Calculated properties

amorphous SiO$_{2}$ on an amorphous InGaZnO$_{4}$ substrate, In atom (bonded to 6 O at 2.03 to 2.27 Å; bonded to the added O; 4.6 Å into the amorphous InGaZnO4 from the interface) at interstitial O (charge -2; 3.6 Å into the amorphous InGaZnO4 from the interface) in a stack by PBEsol ΔSCF on HSE06 geometries (remark: atoms' shifts narrowly missed their lab check; one small model of the interface; includes a wider rearrangement of the stack) -> ΔBE(In 3d) vs. the interior mean of defect-free amorphous InGaZnO$_{4}$ -0.92 eV, initial-state component of the In 3d binding-energy shift, referenced to the average peak position inside the pristine a-InGaZnO$_{4}$ -0.95 eV, final-state contribution to the In 3d core-level shift relative to the mean line inside defect-free amorphous InGaZnO$_{4}$ 0.03 eV
amorphous Al$_{2}$O$_{3}$ on an amorphous InGaZn$_{4}$O$_{7}$ substrate, In atom (bonded to 6 O at 2.15 to 2.41 Å; bonded to the added O; 0.6 Å into the amorphous InGaZn4O7 from the interface) at interstitial O (charge 0; 2.5 Å into the amorphous InGaZn4O7 from the interface) in a stack by HSE06 ΔSCF (remark: atoms' shifts narrowly missed their lab check; one small model of the interface; includes a wider rearrangement of the stack; atoms move off their sites) -> ΔBE(In 3d) vs. the interior mean of defect-free amorphous InGaZn$_{4}$O$_{7}$ 0.32 eV
amorphous In-Zn-O with In:Zn = 1:1, In atom (with a share of the trapped electrons; neighbours O at 2.14, 2.18, 2.25 and 2.38 Å; nearest metal In at 3.00 Å; 1.71 Å from the defect) at an O vacancy with one H 2.2 Å away (charge -1; as H on metal; the missing O was bonded to 2 In and 1 Zn; the metals nearest to the vacant site are Zn at 1.7 Å, In at 1.7 Å, In at 1.9 Å, Zn at 3.1 Å and Zn at 3.5 Å) by r2SCAN ΔSCF (remark: not checked against measurements; a learned potential made the glass; it may ionize in a larger cell; metals trap two of the electrons, and in HSE06 such forms are almost never as stable as charge +1; without the cell's charged background, about 0.2 eV higher per unit of positive charge) -> In 3d core-level shift (CLS) from the mean In binding energy in the pristine film -0.43 eV
amorphous In-Ga oxide (In:Ga = 3:1), In atom (neighbours O at 2.05, 2.10, 2.11, 2.12 and 2.32 Å; nearest metal In at 3.08 Å; 2.45 Å from the defect) at an O vacancy (charge +2; the missing O was bonded to 2 In and 1 Ga; nearest metals Ga at 2.3 Å, In at 2.5 Å, In at 2.5 Å, Ga at 2.6 Å and In at 2.9 Å) by HSE06 ΔSCF on r2SCAN geometries (remark: not checked against measurements; a learned potential made the glass; without the cell's charged background, about 0.2 eV higher per unit of positive charge) -> In 3d core-level shift (CLS) from the mean In binding energy in the pristine film 0.84 eV
amorphous In-Ga-O with In:Ga = 1:5, In atom (with a share of the trapped electrons; neighbours O at 2.16, 2.19, 2.48 and 2.56 Å; nearest metal Ga at 2.61 Å; 1.82 Å from the defect) at an O vacancy with one H 3.2 Å away (charge -1; as H on metal; the missing O was bonded to 3 Ga; the metals nearest to the vacant site are Ga at 1.6 Å, In at 1.8 Å, Ga at 2.1 Å, Ga at 3.1 Å and Ga at 3.4 Å) by LAK ΔSCF on r2SCAN geometries (remark: not checked against measurements; a learned potential made the glass; metals trap two of the electrons, and in HSE06 such forms are almost never as stable as charge +1; without the cell's charged background, about 0.2 eV higher per unit of positive charge) -> In 3d core-level shift (CLS) from the mean In binding energy in the pristine film -0.59 eV
In-Ga-Zn oxide (amorphous, 2:1:1 metal atomic ratio), metal with a share of the trapped electrons at an O vacancy (charge 0) by LAK ΔSCF on r2SCAN geometries (remark: not checked against measurements; a learned potential made the glass; some sites may ionize in a larger cell; some sites include a lasting rearrangement of the glass) -> average In 3d binding energy shift of the 10 In atoms coordinated by 5 O, with respect to the In average in the defect-free film -0.42 eV
In-Ga-Zn oxide (amorphous, 2:1:3 metal atomic ratio), In atom (neighbours O at 2.03, 2.05, 2.11 and 2.12 Å; nearest metal Zn at 3.15 Å; 2.53 Å from the defect) at interstitial H (charge +1; as a hydroxyl; nearest metals In at 2.5 Å, In at 2.7 Å, In at 2.8 Å, Zn at 2.9 Å and Zn at 3.1 Å) by r2SCAN ΔSCF (remark: not checked against measurements; a learned potential made the glass; without the cell's charged background, about 0.2 eV higher per unit of positive charge) -> In 3d core-level shift (CLS) from the mean In binding energy in the pristine film 0.59 eV
In-Ga-Zn oxide (amorphous, 2:1:2 metal atomic ratio), In atom (with a share of the trapped electrons; neighbours O at 2.08, 2.12 and 2.13 Å; nearest metal Ga at 2.65 Å; 2.03 Å from the defect) at an O vacancy holding one H (charge -1; as H on metal; the missing O was bonded to 1 In, 1 Ga and 1 Zn; nearest metals Ga at 1.5 Å, Zn at 1.9 Å, In at 2.0 Å, Zn at 3.4 Å and Zn at 3.7 Å) by r2SCAN ΔSCF (remark: not checked against measurements; a learned potential made the glass; it may ionize in a larger cell; metals trap two of the electrons, and in HSE06 such forms are almost never as stable as charge +1; without the cell's charged background, about 0.2 eV higher per unit of positive charge) -> In 3d core-level shift (CLS) from the mean In binding energy in the pristine film -0.82 eV
amorphous In-Ga-O with In:Ga = 1:2, In atom (neighbours O at 2.09, 2.11, 2.16, 2.20, 2.22 and 2.26 Å; nearest metal Ga at 3.07 Å), pristine, quenched model 6 by r2SCAN ΔSCF (remark: not checked against measurements; a learned potential made the glass) -> In 3d core-level shift (CLS) from the mean In binding energy in the pristine film -0.03 eV
amorphous Al$_{2}$O$_{3}$ on an amorphous InGaZnO$_{4}$ substrate, In atom (bonded to 5 O at 2.04 to 2.46 Å; 2.9 Å from the defect's centre; 1.0 Å into the amorphous InGaZnO4 from the interface) at an O vacancy with added H (charge +3; 1.6 Å into the amorphous InGaZnO4 from the interface) in a stack by HSE06 ΔSCF (remark: atoms' shifts narrowly missed their lab check; one small model of the interface; includes a wider rearrangement of the stack; an unsure alignment; atoms move off their sites; the passivant doesn't stay bonded at the defect) -> ΔBE(In 3d) vs. the interior mean of defect-free amorphous InGaZnO$_{4}$ 1.32 eV
amorphous HfO$_{2}$ on an amorphous InGaZnO$_{4}$ substrate, In atom (bonded to 4 O at 2.01 to 2.18 Å; 2.4 Å from the defect's centre; 1.5 Å into the amorphous InGaZnO4 from the interface) at an O vacancy (charge 0; 2.4 Å into the amorphous InGaZnO4 from the interface) in a stack by HSE06 ΔSCF (remark: atoms' shifts narrowly missed their lab check; one small model of the interface; includes a wider rearrangement of the stack; atoms move off their sites) -> In 3d core-level shift (CLS) referenced to the same atom in the defect-free cell 0.03 eV
amorphous In-Zn oxide (In:Zn = 1:2), In atom (neighbours O at 2.08, 2.14, 2.15 and 2.18 Å; H at 1.87 Å; nearest metal In at 3.10 Å; 1.87 Å from the defect) at an O vacancy holding two H (charge 0; as two H on metals; the missing O was bonded to 2 In and 2 Zn; nearest metals In at 2.1 Å, Zn at 2.2 Å, Zn at 2.4 Å, In at 2.8 Å and Zn at 3.0 Å) by LAK ΔSCF on r2SCAN geometries (remark: not checked against measurements; a learned potential made the glass; includes a lasting rearrangement of the glass) -> In 3d core-level shift (CLS) from the mean In binding energy in the pristine film 0.01 eV